DFT results

DFT-PBEsol predicts that CsRbKScH6 (space group F-43m) has a hole eff. mass (directional harmonic avg.) of 1.243 m_e. Experiment gives bulk Ga0.5In0.5As (alloy, F-43m) a band gap of 0.81 eV. DFT-HSE06 gives the (100) surface of GaInAs₂ (space group Pmn2₁) (16.5 Å thick film) a calculated E_gap of 1.37 eV. DFT-PBE predicts that Ta substituting for Ti (site 3 of 3) in HfTi3Si2Ge2 (space group Pm) (16.7% Ta) (remark: doubtful: the average over energy may be far from the value at the Fermi level itself, and can even change the other way) has a N(E) within ~0.4 eV of E_F of 0.478 states/eV per atom. As measured, Cr (Im-3m) has a mean surface energy of 2.3 J/m² (solid-vapor, at the melting point). DFT-r2SCAN gives the (001) surface of Cr (chromium) (space group Im3̄m) (9.9 Å thick film) (remark: doubtful: it includes the strain energy of another functional's geometry) a surface energy σ of 3.98 J/m^2. SevenNet-0 (machine-learned potential) predicts that S on the N site (site 1 of 2) in Hf₂CN (space group P2/m) (site fraction 1/6) has a substitution energy E_sub of 1.48 eV. DFT-PBEsol gives a neutral O vacancy (site 3 of 3) in BaSr4O5 (space group Immm) (30-atom cell) a mean outward displacement of first-shell atoms from the defect site of 0.086 Å and a largest displacement magnitude among host-lattice atoms of 0.095 Å. In the lab, MgSe (zincblende, F-43m) shows a band gap of 4.0 eV. HSE06@PBE predicts that wurtzite magnesium selenide (space group P6₃mc) has a calculated E_gap of 3.55 eV. DFT-PBE gives a neutral Ga vacancy in AuSb₂GaTe₅ (space group P3m1) (36 atoms/cell) a N(E) within ~0.4 eV of E_F of 0.475 states/eV per atom. rSCAN gives the neutral H interstitial in Fe₂Se₃O₉ (space group P6₃/m) (28 atoms/cell) (remark: not the ground state) a calculated maximum bandgap in the neighbourhood of the Fermi energy of 0.874 eV and a calculated energy of the lowest unoccupied state relative to the highest occupied state of 0.000 eV. DFT-PBEsol gives the (100) surface of BiAgSCl₂ (space group Cmcm) (4.0 Å thick film) a surface energy σ of 0.19 J/m^2. Experiment gives Ni (Fm-3m) a mean surface energy of 1.82 J/m². DFT-PBEsol predicts that the (001) surface of Ni (nickel) (space group Fm3̄m) (13.9 Å thick film) has a surface energy σ of 2.65 J/m^2. DFT (LDA) predicts that the (100) surface of PtRu2GaAl2 (space group Cmmm) (6.4 Å film) (remark: doubtful: it includes the strain energy of another functional's geometry) has a surface energy σ of 2.49 J/m^2.